First-principles data

Crystal & Symmetry & System & Theory & Remark & Result \\
\hline
La2PdGa10 & I4/mmm & (101) surface, 12.9 Å film & r²SCAN & - & mean density of states in a window of roughly ±0.2 eV centred on E_F 0.314 states/eV per atom \\
ZrGa2Al3 & - & (001)-oriented film, ≈12-Å-thick layer, indices in the ordered crystal's lattice basis & N12 & - & mean density of states in a window of roughly ±0.2 eV centred on E_F 0.354 states/eV per atom \\
NiCuSb2 & P-3m1 & - & PBEsol & - & mean density of states in a window of roughly ±0.2 eV centred on E_F 0.385 states/eV per atom; Fermi-surface average of v_F 7.337 10⁵ m/s \\
YPt2Cu (100) & I4/mmm & film 8.2 angstroms in thickness & PBEsol & - & mean density of states in a window of roughly ±0.2 eV centred on E_F 0.440 states/eV per atom \\
gamma-CuTi-type TiAg (101) & - & film 5.4 angstroms in thickness & r²SCAN & doubtful & mean density of states in a window of roughly ±0.2 eV centred on E_F 1.057 states/eV per atom \\
Y2ScGe2 (100) & P4/mbm & film 10.9 angstroms in thickness & HISS & - & mean density of states in a window of roughly ±0.2 eV centred on E_F 0.617 states/eV per atom \\
Fe8Co (100) & I4/mmm & film 8.4 angstroms in thickness & r²SCAN & - & mean density of states in a window of roughly ±0.2 eV centred on E_F 0.710 states/eV per atom; DOS spin polarization near E_F -63.89 %; maximum site-projected spin moment 3.261 μ_B \\
CaPt2Ga2 & I4/mmm & - & optB88-vdW & - & mean density of states in a window of roughly ±0.2 eV centred on E_F 0.440 states/eV per atom \\
Sc5Si2Te2 & - & (001) film, about 11 Å thick (on the ordered crystal's own axes) & optPBE-vdW & - & mean density of states in a window of roughly ±0.2 eV centred on E_F 1.045 states/eV per atom \\
Ti3C2O (010) & C2/m & film 13.6 angstroms in thickness & HISS & - & mean density of states in a window of roughly ±0.2 eV centred on E_F 0.266 states/eV per atom \\
Ta5Pt & C2/m & - & BEEF-vdW & - & mean density of states in a window of roughly ±0.2 eV centred on E_F 0.674 states/eV per atom \\
RhPd4Zn5 (101) & P4/mmm & film 8.9 angstroms in thickness & PBEsol & - & mean density of states in a window of roughly ±0.2 eV centred on E_F 0.367 states/eV per atom \\
Nb5WMn4 & P4/mmm & - & PBEsol & - & mean density of states in a window of roughly ±0.2 eV centred on E_F 0.592 states/eV per atom; Voigt–Reuss–Hill shear modulus 81.40 GPa; Hill Young's modulus E_H 219.2 GPa; elastic modulus C11 407.3 GPa; elastic modulus C12 159.2 GPa; elastic modulus C13 145.5 GPa \\
WRu3CoSi5 (110) & P4mm & film 4.1 angstroms in thickness & HSE06 & - & mean density of states in a window of roughly ±0.2 eV centred on E_F 0.419 states/eV per atom \\
ScAgCuIn & F-43m & (110) surface, 13.8 Å film & HSE12 & - & mean density of states in a window of roughly ±0.2 eV centred on E_F 0.340 states/eV per atom \\
Tb2Ni2Sn & P4/mbm & - & MS-B86bl & - & mean density of states in a window of roughly ±0.2 eV centred on E_F 0.850 states/eV per atom; DOS spin polarization near E_F -17.57 %; maximum site-projected spin moment 5.869 μ_B \\
Ca4Al2N & I41/amd & (110) surface, 6.8 Å film & r2SCAN+D3(BJ)-ATM & - & mean density of states in a window of roughly ±0.2 eV centred on E_F 0.547 states/eV per atom \\
hcp Ba & - & - & PBEsol & - & mean density of states in a window of roughly ±0.2 eV centred on E_F 1.537 states/eV per atom; Fermi-surface average of v_F 2.734 10⁵ m/s \\
Rh3Sn (10-10) & P6_3/mmc & film 4.8 angstroms in thickness & HSE06 & - & mean density of states in a window of roughly ±0.2 eV centred on E_F 0.548 states/eV per atom \\
Ni4InSb (110) & Cmcm & film 10.9 angstroms in thickness & PBEsol & - & mean density of states in a window of roughly ±0.2 eV centred on E_F 0.701 states/eV per atom \\
LaNiGe2 & Cmcm & - & LDA & - & mean density of states in a window of roughly ±0.2 eV centred on E_F 0.474 states/eV per atom \\
MgHf4In5 (101) & P4/mmm & film 6.1 angstroms in thickness & PBEsol & - & mean density of states in a window of roughly ±0.2 eV centred on E_F 1.101 states/eV per atom \\
Au & Im-3m & - & r2SCAN+SOC & - & mean density of states in a window of roughly ±0.2 eV centred on E_F 0.281 states/eV per atom; Fermi-surface average of v_F 14.03 10⁵ m/s \\
YNi4GaAl2 & R-3m & - & r2SCAN+rVV10 & - & mean density of states in a window of roughly ±0.2 eV centred on E_F 0.374 states/eV per atom \\
La4Pd2Ag5 & P2/m & (100) surface, 14.8 Å film & HISS & - & mean density of states in a window of roughly ±0.2 eV centred on E_F 0.638 states/eV per atom \\
Sc2Au3Ag & - & (110)-oriented film, thickness ≈ 12 Å, Zn substituted for the outermost Ag & PBEsol & - & mean density of states in a window of roughly ±0.2 eV centred on E_F 0.494 states/eV per atom \\
ZrPtIn & F-43m & - & PBEsol & - & mean density of states in a window of roughly ±0.2 eV centred on E_F 1.931 states/eV per atom; Fermi-surface average of v_F 1.622 10⁵ m/s \\
VFeGa & - & (110) film, about 10 Å thick, with In for the outermost Ga & vdW-DF2 & - & mean density of states in a window of roughly ±0.2 eV centred on E_F 0.839 states/eV per atom; DOS spin polarization near E_F 0.71 %; maximum site-projected spin moment 0.449 μ_B \\
CrAl2 (001) & I4_1/amd & film 17.3 angstroms in thickness & LDA & - & mean density of states in a window of roughly ±0.2 eV centred on E_F 0.605 states/eV per atom; DOS spin polarization near E_F 15.53 %; maximum site-projected spin moment 3.484 μ_B \\
Cu3Sn & I4/mmm & - & HSE06 & - & mean density of states in a window of roughly ±0.2 eV centred on E_F 0.184 states/eV per atom; Fermi-surface average of v_F 11.74 10⁵ m/s \\
AgAl3 (101) & P4/nmm & film 11.3 angstroms in thickness & r²SCAN & doubtful & mean density of states in a window of roughly ±0.2 eV centred on E_F 0.355 states/eV per atom \\
Sc3Se (001) & Cmcm & film 4.2 angstroms in thickness & LDA & - & mean density of states in a window of roughly ±0.2 eV centred on E_F 1.716 states/eV per atom \\